First-principles data

At the DFT (PBEsol) level, a neutral Ga vacancy (next to 5 Au) in YAu3Ga2 in P-1 (24-atom cell) shows a mean outward shift of the defect site's first shell of neighbours of -0.020 Å and a largest shift of a host atom of 0.281 Å. According to r2SCAN meta-GGA, a neutral Li vacancy in LiLaGe2 in Pnma (32-atom cell) has a mean outward shift of the defect site's first shell of neighbours of -0.026 Å and a largest shift of a host atom of 0.054 Å. At the r2SCAN meta-GGA level, neutral V_Ba (next to 4 Ba and 8 Sr) in ordered Ba2.5Sr2.5Mg in #12 (36 atoms per supercell) shows a mean outward shift of the defect site's first shell of neighbours of -0.056 Å and a largest shift of a host atom of 0.286 Å. At the r2SCAN meta-GGA level, neutral Sb_Bi in Ga2SbBi in #115 (32 atoms per supercell) shows a mean outward shift of the defect site's first shell of neighbours of -0.059 Å and a largest shift of a host atom of 0.060 Å. At the r2SCAN meta-GGA level, neutral Pd_Zr in ZrPdAg in #194 (36 atoms per supercell) (remark: doubtful: the cell's symmetry or starting geometry may have kept it from a lower structure) shows a mean outward shift of the defect site's first shell of neighbours of -0.028 Å and a largest shift of a host atom of 0.045 Å. According to r²SCAN+rVV10, neutral V_Br (next to 3 Fe) in MnFeBr4 in #166 (24 atoms per supercell) (remark: doubtful: the cell, or its vacuum, may be too small for this result) has a mean outward shift of the defect site's first shell of neighbours of 0.609 Å and a largest shift of a host atom of 0.683 Å. According to r2SCAN meta-GGA, neutral V_Cu (site 3 of 3) in LaNi6Cu6 in #12 (26 atoms per supercell) has a mean outward shift of the defect site's first shell of neighbours of -0.022 Å and a largest shift of a host atom of 0.177 Å. At the r2SCAN meta-GGA level, neutral V_Se in AgCd2AlSe4 in #121 (32 atoms per supercell) shows a mean outward shift of the defect site's first shell of neighbours of -0.608 Å and a largest shift of a host atom of 1.604 Å. According to r2SCAN meta-GGA, a neutral In vacancy (next to 3 As and 1 Sb) in InAlAsSb in Cm (32-atom cell) has a mean outward shift of the defect site's first shell of neighbours of -0.342 Å and a largest shift of a host atom of 0.675 Å. According to r2SCAN meta-GGA, neutral V_Ti (15-fold site) in Ti5CuSb2 in #15 (32 atoms per supercell) has a mean outward shift of the defect site's first shell of neighbours of 0.007 Å and a largest shift of a host atom of 0.115 Å. According to r2SCAN meta-GGA, neutral Co_Ge in Ba3Co4Ge4 in #217 (33 atoms per supercell) (remark: doubtful) has a mean outward shift of the defect site's first shell of neighbours of -0.023 Å and a largest shift of a host atom of 0.228 Å. According to r2SCAN meta-GGA, neutral V_Pd in Na2PdH4 in #139 (28 atoms per supercell) has a mean outward shift of the defect site's first shell of neighbours of -0.611 Å and a largest shift of a host atom of 2.242 Å.